Computed values

| formula | space group | functional | result |
|---|---|---|---|
| Ta4Nb5Au | P4/mmm | r²SCAN | first-neighbor distance r(Ta–Nb) 2.82 Å; first-neighbor distance r(Nb–Au) 2.88 Å |
| rhombohedral Tb₇RhI₁₂ | R3̄, #148 | r²SCAN+rVV10 | first-neighbor distance r(Tb–Rh) 2.68 Å; first-neighbor distance r(Tb–I) 3.04 Å |
| orthorhombic Ba₂SrPt | Cmmm, #65 | r²SCAN+rVV10 | first-neighbor distance r(Ba–Pt) 3.05 Å; first-neighbor distance r(Sr–Pt) 3.07 Å |
| hexagonal BaH₂ | P6₃/mmc, #194 | r²SCAN | first-neighbor distance r(Ba–H) 2.56 Å |
| monoclinic AgSnCl₆ | C2/m, #12 | r²SCAN+rVV10 | first-neighbor distance r(Sn–Cl) 2.38 Å; first-neighbor distance r(Ag–Cl) 2.47 Å |
| orthorhombic TbPtGe | Pnma, #62 | r²SCAN | first-neighbor distance r(Pt–Ge) 2.54 Å; first-neighbor distance r(Tb–Pt) 3.00 Å |
| trigonal WMo₂Te₄Se₂ | P3m1, #156 | r²SCAN+rVV10 | first-neighbor distance r(Mo–Se) 2.56 Å; first-neighbor distance r(Mo–Te) 2.71 Å; first-neighbor distance r(W–Te) 2.71 Å |
| rhombohedral Li₄Ce₃Se₈ | R3̄m, #166 | r²SCAN+rVV10 | first-neighbor distance r(Li–Se) 2.47 Å; nearest-neighbour spacing d(Li–Li) 2.69 Å; first-neighbor distance r(Ce–Se) 2.84 Å |
| rhombohedral Nb₃Sb(PO₄)₆ | R3, #146 | r²SCAN | first-neighbor distance r(P–O) 1.49 Å; first-neighbor distance r(Nb–O) 1.94 Å; first-neighbor distance r(Sb–O) 2.19 Å |
| tetragonal ordered Hf₀.₅Zr₁.₅Sn | P4̄m2, #115 | r²SCAN | first-neighbor distance r(Hf–Zr) 2.93 Å; first-neighbor distance r(Zr–Sn) 2.96 Å |
| rhombohedral PaOSCl | R3m, #160 | r²SCAN+rVV10 | first-neighbor distance r(Pa–O) 2.21 Å; first-neighbor distance r(Pa–S) 2.75 Å; first-neighbor distance r(O–Cl) 2.85 Å |
| monoclinic KPb₂CeSe₄ | P2/m, #10 | r²SCAN+rVV10 | first-neighbor distance r(Ce–Se) 2.97 Å; first-neighbor distance r(Pb–Se) 3.02 Å; first-neighbor distance r(K–Se) 3.12 Å |
| monoclinic RbNp₃O₉ | Pm, #6 | r²SCAN | first-neighbor distance r(Np–O) 1.90 Å; first-neighbor distance r(Rb–O) 3.09 Å |
| tetragonal SrMg₂AuZn | I4mm, #107 | r²SCAN | first-neighbor distance r(Au–Zn) 2.61 Å; first-neighbor distance r(Mg–Au) 2.77 Å; first-neighbor distance r(Sr–Zn) 3.39 Å |
| triclinic Ni₂Mn₃Cr(PO₄)₆ | P1, #1 | r²SCAN+U | first-neighbor distance r(P–O) 1.49 Å; first-neighbor distance r(Mn–O) 1.83 Å; first-neighbor distance r(Cr–O) 1.92 Å; first-neighbor distance r(Ni–O) 2.05 Å |
| monoclinic La₄ZnIn | C2/m, #12 | r²SCAN | first-neighbor distance r(La–Zn) 3.23 Å; first-neighbor distance r(La–In) 3.37 Å |